Formula, Case, Functional, Remark, Result
clean wz-ZnO(10-10) surface, "ordered monolayer of the thiol C2H6S (R-SH → RS* + H*, R = ethyl, H* on a surface anion), grafting density 3.98 molecules/nm², 2 per simulation cell", r2SCAN+rVV10 on rev-vdW-DF2 geometries, this kind of calculation missed its lab check; such changes were mostly too negative, coating-induced vacuum level shift without band bending -0.59 eV
"CoSi₂(111) (bare, Si-Co-Si termination)", "surface Co atom (bonded to 7 Si, and to Si of the adsorbate; 0.5 Å below the adsorbate-free surface's top heavy atom) beside intact adsorbed SiH3, surface coverage 0.91 nm⁻²", RPBE ΔSCF on r2SCAN+rVV10 geometries, "its lab check passed, but had no case like this; its calibration, in a metal, may not carry over", BE(Co 2p3/2) relative to the Fermi edge with single-line experimental calibration 778.76 eV